Simulation summary

SnGe₃Te₄ (R3m)
functional: HSE06+SOC
hole mass in the heaviest direction: 0.13 m_e
hole density of states mass: 0.095 m_e
effective density of valence states at 300 K: 7.4e+17 per cm³

TaNi₂Te₂S (P2₁/m)
functional: r2SCAN+rVV10
elastic constant (C11): 36.9 GPa
elastic constant (C12): 22.8 GPa
elastic constant (C13): 25.6 GPa
elastic constant (C22): 129 GPa
elastic constant (C23): 37.1 GPa
elastic constant (C33): 107 GPa

HgIrCl₆ (C2)
functional: r2SCAN+rVV10
magnetisation: 0.058 T
spin polarisation at Fermi level: -93 %

Sr₂MgRhO₅ (Cmc2₁)
functional: r2SCAN
energy above hull: 105 meV/atom
cohesive energy: 5.05 eV/atom
density: 5.53 g/cm³